Computed values

When Y3PdNiCuGa3 (space group No. 174) is calculated with r2SCAN, the N(E) within ~0.2 eV of EF is 0.680 states/eV per atom.
When Fe2CoPt2Ni (space group P4mm) is calculated with r2SCAN+rVV10, the N(E) within ~0.2 eV of EF is 0.831 states/eV per atom, the spin polarization around the Fermi energy is -66.41 % and the maximum local spin moment is 3.244 μB.
We ran r2SCAN+SOC on Rh7Zn (space group Fm-3m) (remark: doubtful) and found that its N(E) within ~0.2 eV of EF is 1.113 states/eV per atom.
We ran PBEsol on Sn3CdS4 (space group No. 221) (biaxially strained by -2.4% in the (001) plane) and found that its N(E) within ~0.2 eV of EF is 0.162 states/eV per atom, its strain-induced change in total energy is 15.43 meV per atom and its mean in-plane normal stress in the tension-positive convention is -4.446 GPa.
When YMnCuP2 (space group I-4m2) is calculated with SCAN+rVV10 (remark: not the ground state; doubtful: it relaxed to a cell whose proportions differ from the given one's by over 8%), the N(E) within ~0.2 eV of EF is 0.495 states/eV per atom, the spin polarization around the Fermi energy is -24.19 % and the maximum local spin moment is 3.273 μB.
When SrMgNi2Si2 (space group P-3m1) (on the lattice of SrMgPt2Si2) is calculated with TPSS, the N(E) within ~0.2 eV of EF is 0.485 states/eV per atom.
When Hf2W7 (space group No. 164) is calculated with LDA (VWN), the N(E) within ~0.2 eV of EF is 0.664 states/eV per atom.
We ran rSCAN on SnPbGe2 (space group No. 26) and found that its N(E) within ~0.2 eV of EF is 0.060 states/eV per atom.
When MnFe3Co2Ni2 (space group Amm2) (at 15 GPa) is calculated with optPBE-vdW, the N(E) within ~0.2 eV of EF is 1.162 states/eV per atom, the spin polarization around the Fermi energy is 24.23 % and the maximum local spin moment is 2.057 μB.
We ran HSE06 on ordered TaCoSi0.5Ge0.5 (space group No. 6) and found that its N(E) within ~0.2 eV of EF is 0.464 states/eV per atom.
When B19 WIr (space group No. 51) (+1.2% [001] uniaxial strain) is calculated with HSE06, the N(E) within ~0.2 eV of EF is 0.498 states/eV per atom, the strain-induced change in total energy is 3.838 meV per atom and the uniaxial stress (+ tensile, − compressive) is 6.783 GPa.
When Ga4N2AsSb (space group No. 115) is calculated with MS-B86bl, the N(E) within ~0.2 eV of EF is 0.254 states/eV per atom.
We ran PBEsol on CeCoNiAs2 (space group No. 129) (uniaxial [110] strain of -3.6%, laterally clamped) and found that its N(E) within ~0.2 eV of EF is 0.745 states/eV per atom, its strain-induced change in total energy is 15.59 meV per atom and its uniaxial stress (+ tensile, − compressive) is -9.110 GPa.
We ran MGGAC on In4GeS3 (space group I4/mmm) and found that its N(E) within ~0.2 eV of EF is 0.260 states/eV per atom.
We ran HSE06 on PtCu5Al4 (space group P3m1) (-3.6% biaxial strain in the (0001) plane) (remark: doubtful) and found that its N(E) within ~0.2 eV of EF is 0.308 states/eV per atom.
When Nb3C2N (space group Immm) is calculated with r2SCAN, the N(E) within ~0.2 eV of EF is 0.361 states/eV per atom.